First-principles data

Formula  Space group  System  Method  Remark  Result
ScCo  Pm-3m  Hf substituting for Sc, 1 in 16  GGA-PBEsol  doubtful: the moment doesn't fit the electron count, so bands are partly filled on this k-mesh  cell spin magnetic moment 3.219 μ_B; maximum spin magnetic moment on a single atom 0.343 μ_B
ScInAl2N4  P3m1  neutral Li in an interstitial position, supercell size: 32 atoms  GGA-PBEsol  doubtful  cell spin magnetic moment 0.123 μ_B; maximum spin magnetic moment on a single atom 0.020 μ_B
MgTiNb2O8  C2  neutral Nb monovacancy (4-fold site), supercell size: 24 atoms  r2SCAN meta-GGA  -  cell spin magnetic moment 5 μ_B
double perovskite MgLa2GeO6  -  substitutional Sb on the Ge site, substitution level 1/7  DFT-LDA  -  cell spin magnetic moment 0.999 μ_B; maximum spin magnetic moment on a single atom 0.267 μ_B
UFe8Al4  I4/mmm  substitutional Co on the Fe site (site 2 of 2), 12.5% Co substitution  rVV10  doubtful: differences from other cells or methods may come from unequal k-meshes, smearings or other settings  cell spin magnetic moment 9.607 μ_B
LiNbO3-type ZnTiO3  R3c  substitutional Ag on the Zn site, 25% Ag substitution  PBEsol+SOC  -  cell spin magnetic moment 0.993 μ_B; maximum spin magnetic moment on a single atom 0.377 μ_B; magnitude of the largest atomic orbital magnetic moment 0.110 μ_B
In5Ga2PSb6  Cm  neutral Ga vacancy (site 1 of 2), 42-atom cell  HSE06 hybrid DFT  doubtful  cell spin magnetic moment 0.500 μ_B; maximum spin magnetic moment on a single atom 0.035 μ_B
ScAlO3 perovskite  -  substitutional Sr on the Sc site, substitution level 1/8  r2SCAN meta-GGA  -  cell spin magnetic moment 1 μ_B; maximum spin magnetic moment on a single atom 0.151 μ_B
MgZn7O8  R3m  substitutional Co on the Zn site (site 4 of 7), substitution level 1/21  r2SCAN meta-GGA  -  cell spin magnetic moment 3 μ_B; maximum spin magnetic moment on a single atom 2.500 μ_B
D019 Ni3In  -  substitutional Ag on the Ni site, 5.56% Ag substitution  DFT-LDA  doubtful  cell spin magnetic moment 0.021 μ_B
wurtzite MgTe  P6_3mc  substitutional Ir on the Mg site, 2.78% Ir substitution  DFT-LDA  -  cell spin magnetic moment 3 μ_B; maximum spin magnetic moment on a single atom 1.710 μ_B
Ni2GeO4  Fd-3m  Fe substituting for Ge, 1 in 4  BEEF-vdW  doubtful: the moment doesn't fit the electron count, so bands are partly filled on this k-mesh  cell spin magnetic moment 15.89 μ_B; maximum spin magnetic moment on a single atom 1.529 μ_B